DFT results

1. Al(CH3CH(CH2)CH3)2(dmap) adsorbed on Al/Cu-terminated η2-CuAl(001) (axes b < c < a), dmap: 1-dimethylamino-2-propoxide: rev-vdW-DF2 (remark: this method missed its lab check on binding energies) Gibbs adsorption energy within the harmonic approximation at 200 °C and 10 Pa -0.73 eV, Gibbs adsorption energy within the harmonic approximation at 300 °C and 10 Pa -0.41 eV, Gibbs adsorption energy within the harmonic approximation at 400 °C and 10 Pa -0.10 eV
2. Rh(acac)(CO)<sub>2</sub>(ads) on Rh(100), acac: acetylacetonate: optB88-vdW//rev-vdW-DF2 (remark: the same calculation in rev-vdW-DF2 missed its lab check on binding energies) Gibbs adsorption energy within the harmonic approximation at 200 °C and 10 Pa -2.49 eV, Gibbs adsorption energy within the harmonic approximation at 300 °C and 10 Pa -2.16 eV, Gibbs adsorption energy within the harmonic approximation at 400 °C and 10 Pa -1.84 eV
3. CH<sub>3</sub>N(CH<sub>3</sub>)CH<sub>2</sub>CHCH<sub>2</sub> adsorbed on θ-CuAl<sub>2</sub>(101) (Al/Cu-terminated): r²SCAN+rVV10//rev-vdW-DF2 (remark: the same calculation in rev-vdW-DF2 missed its lab check on binding energies) Gibbs adsorption energy within the harmonic approximation at 200 °C and 10 Pa -0.41 eV, Gibbs adsorption energy within the harmonic approximation at 300 °C and 10 Pa -0.11 eV, Gibbs adsorption energy within the harmonic approximation at 400 °C and 10 Pa 0.19 eV
4. Al(CH<sub>3</sub>)Cl<sub>2</sub> adsorbate on Ni<sub>2</sub>Al<sub>3</sub>(10-11), Al-terminated: r²SCAN+rVV10//rev-vdW-DF2 (remark: the same calculation in rev-vdW-DF2 missed its lab check on binding energies) Gibbs adsorption energy within the harmonic approximation at 200 °C and 10 Pa -1.16 eV, Gibbs adsorption energy within the harmonic approximation at 300 °C and 10 Pa -0.90 eV, Gibbs adsorption energy within the harmonic approximation at 400 °C and 10 Pa -0.65 eV
5. AlH<sub>3</sub>(N(CH<sub>3</sub>)<sub>3</sub>) on the Al/Ru termination of RuAl(110): r²SCAN+rVV10//rev-vdW-DF2 (remark: the same calculation in rev-vdW-DF2 missed its lab check on binding energies; the slab's lower magnetic state isn't used) Gibbs adsorption energy within the harmonic approximation at 200 °C and 10 Pa -2.84 eV, Gibbs adsorption energy within the harmonic approximation at 300 °C and 10 Pa -2.58 eV, Gibbs adsorption energy within the harmonic approximation at 400 °C and 10 Pa -2.33 eV
6. CH<sub>2</sub>CHNCH<sub>2</sub> adsorbate on NiAl(100), Al-terminated: RPBE//rev-vdW-DF2 (remark: the same calculation in rev-vdW-DF2 missed its lab check on binding energies) Gibbs adsorption energy within the harmonic approximation at 200 °C and 10 Pa -0.94 eV, Gibbs adsorption energy within the harmonic approximation at 300 °C and 10 Pa -0.64 eV, Gibbs adsorption energy within the harmonic approximation at 400 °C and 10 Pa -0.35 eV
7. Ir(cod)Cp adsorbed on Ir(211), cod: 1,5-cyclooctadiene: r²SCAN+rVV10//rev-vdW-DF2 (remark: the same calculation in rev-vdW-DF2 missed its lab check on binding energies; an adsorbate's ring lies on the surface, and has nearly left its metal) Gibbs adsorption energy within the harmonic approximation at 200 °C and 10 Pa -3.10 eV, Gibbs adsorption energy within the harmonic approximation at 300 °C and 10 Pa -2.79 eV, Gibbs adsorption energy within the harmonic approximation at 400 °C and 10 Pa -2.48 eV
8. AlHI<sub>2</sub> adsorbate on D0₂₃-type ZrAl<sub>3</sub>(110), Al termination: optB88-vdW//rev-vdW-DF2 (remark: the same calculation in rev-vdW-DF2 missed its lab check on binding energies) Gibbs adsorption energy within the harmonic approximation at 200 °C and 10 Pa -1.14 eV, Gibbs adsorption energy within the harmonic approximation at 300 °C and 10 Pa -0.87 eV, Gibbs adsorption energy within the harmonic approximation at 400 °C and 10 Pa -0.60 eV
9. Ti(CH3CH(CH3)O)4 adsorbed on Si/Ti-terminated C54-TiSi2(131) (axes a < b < c): r²SCAN+rVV10//rev-vdW-DF2 (remark: the same calculation in rev-vdW-DF2 missed its lab check on binding energies) Gibbs adsorption energy within the harmonic approximation at 200 °C and 10 Pa -2.26 eV, Gibbs adsorption energy within the harmonic approximation at 300 °C and 10 Pa -1.90 eV, Gibbs adsorption energy within the harmonic approximation at 400 °C and 10 Pa -1.55 eV
10. SiF<sub>3</sub>CH<sub>3</sub>* on Pt(111): rev-vdW-DF2 (remark: this method missed its lab check on binding energies) Gibbs adsorption energy within the harmonic approximation at 200 °C and 10 Pa 0.82 eV, Gibbs adsorption energy within the harmonic approximation at 300 °C and 10 Pa 1.04 eV, Gibbs adsorption energy within the harmonic approximation at 400 °C and 10 Pa 1.26 eV